## YSc2InN4 (yttrium scandium indium nitride) [I-4m2], (100) slab, film 4.6 angstroms in thickness
DFT (LDA) results
electron affinity (EA): 2.64 eV